{"compound": "gaseous Te(OiPr)2", "system": "name: diisopropoxotellurium", "method": "B2GP-PLYP-D3(BJ)//ωB97X-D3(BJ)", "remark": "not checked against measurements", "IP_vert [eV]": 7.89, "adiabatic ionisation potential (AIP) [eV]": 7.53, "EA_adiab [eV]": 1.16, "VDE of the anion [eV]": 2.68}
{"compound": "gaseous Cu(nacnac)(OH2)", "system": "name: aqua(N,N'-dimethyl-2,4-pentanediiminato)copper", "method": "B2GP-PLYP-D3(BJ)//ωB97X-D3(BJ)", "remark": "not checked against measurements; spin-contaminated", "IP_vert [eV]": 6.44}
{"compound": "gaseous BMe2(NC4H8)", "system": "name: dimethyl(pyrrolidino)borane", "method": "B2GP-PLYP-D3(BJ)//ωB97X-D3(BJ)", "IP_vert [eV]": 8.68}
{"compound": "gaseous Se(OiPr)2", "system": "name: diisopropoxoselenium", "method": "CCSD(T)//ωB97X-D3(BJ)", "remark": "not checked against measurements", "IP_vert [eV]": 8.39, "adiabatic ionisation potential (AIP) [eV]": 7.89, "EA_adiab [eV]": 0.79, "VDE of the anion [eV]": 2.67}
{"compound": "gaseous MgCl(NiPr2)", "system": "name: chloro(diisopropylamido)magnesium", "method": "ωB97M-V//ωB97X-D3(BJ)", "remark": "not checked against measurements", "IP_vert [eV]": 7.55, "adiabatic ionisation potential (AIP) [eV]": 7.31, "EA_adiab [eV]": 0.41, "VDE of the anion [eV]": 1.34}
{"compound": "gaseous La(SiMe3)Cl2", "system": "name: dichloro(trimethylsilyl)lanthanum", "method": "CCSD(T)//ωB97X-D3(BJ)", "remark": "not checked against measurements", "IP_vert [eV]": 7.72, "adiabatic ionisation potential (AIP) [eV]": 6.96, "vertical EA [eV]": 0.81, "adiabatic electron affinity (rearranged anion) [eV]": 1.31, "anion VDE (rearranged anion structure) [eV]": 1.56}
{"compound": "gaseous ScPhCl2", "system": "name: dichloro(phenyl)scandium", "method": "CCSD(T)//ωB97X-D3(BJ)", "remark": "not checked against measurements", "IP_vert [eV]": 9.71, "adiabatic IP (cation undergoes rearrangement) [eV]": 8.09, "vertical EA [eV]": 0.91, "adiabatic electron affinity (rearranged anion) [eV]": 1.38, "anion VDE (rearranged anion structure) [eV]": 1.68}
{"compound": "gaseous LaCl3(CO)", "system": "name: carbonyltrichlorolanthanum", "method": "r2SCAN-D4//ωB97X-D3(BJ)", "remark": "not checked against measurements", "IP_vert [eV]": 10.17, "adiabatic ionisation potential (AIP) [eV]": 9.76, "vertical EA [eV]": 1.02, "EA_adiab [eV]": 2.00, "VDE of the anion [eV]": 2.70}
{"compound": "gaseous WCl5(OtBu)", "system": "name: (tert-butoxo)pentachlorotungsten", "method": "B2GP-PLYP-D3(BJ)//ωB97X-D3(BJ)", "remark": "not checked against measurements", "IP_vert [eV]": 10.30, "vertical EA [eV]": 3.18, "EA_adiab [eV]": 3.45, "VDE of the anion [eV]": 3.55}
{"compound": "gaseous Cu(nacnac)(PF3)", "system": "name: (N,N'-dimethyl-2,4-pentanediiminato)(trifluorophosphine)copper", "method": "r2SCAN-D4//ωB97X-D3(BJ)", "remark": "not checked against measurements", "IP_vert [eV]": 6.79, "adiabatic ionisation potential (AIP) [eV]": 6.71, "EA_adiab [eV]": 0.09, "VDE of the anion [eV]": 2.44}
{"compound": "gaseous VCl3(OEt)", "system": "name: trichloro(ethoxo)vanadium", "method": "CCSD(T)//ωB97X-D3(BJ)", "remark": "not checked against measurements; a large triples correction", "IP_vert [eV]": 8.45, "adiabatic ionisation potential (AIP) [eV]": 8.15, "vertical EA [eV]": 2.50, "EA_adiab [eV]": 3.08, "VDE of the anion [eV]": 3.57}
{"compound": "gaseous BCl2(NiPr2)", "system": "name: dichloro(diisopropylamino)borane", "method": "PBE0-D3(BJ)//ωB97X-D3(BJ)", "IP_vert [eV]": 8.97}
{"compound": "gaseous CoI3", "system": "name: cobalt triiodide", "method": "r2SCAN-D4//ωB97X-D3(BJ)", "remark": "not checked against measurements; this method's vertical and adiabatic electronic energies are in an impossible order, so at least one is poor", "IP_vert [eV]": 8.87, "adiabatic IP (cation undergoes rearrangement) [eV]": 9.20}
{"compound": "gaseous LaCl3(PMe3)", "system": "name: trichloro(trimethylphosphine)lanthanum", "method": "PBE0-D3(BJ)//ωB97X-D3(BJ)", "remark": "not checked against measurements", "IP_vert [eV]": 9.37, "adiabatic ionisation potential (AIP) [eV]": 8.09, "vertical EA [eV]": 0.27, "EA_adiab [eV]": 0.72, "VDE of the anion [eV]": 1.19}
{"compound": "gaseous GaCl2(hmds)", "system": "name: (bis(trimethylsilyl)amido)dichlorogallium", "method": "ωB97M-V//ωB97X-D3(BJ)", "IP_vert [eV]": 9.02}
{"compound": "gaseous Pt(NH2)(acac)", "system": "name: (acetylacetonato)(amido)platinum", "method": "PBE0-D3(BJ)//ωB97X-D3(BJ)", "remark": "not checked against measurements", "IP_vert [eV]": 7.74, "adiabatic ionisation potential (AIP) [eV]": 7.40, "vertical EA [eV]": 0.29, "EA_adiab [eV]": 0.96, "VDE of the anion [eV]": 1.94}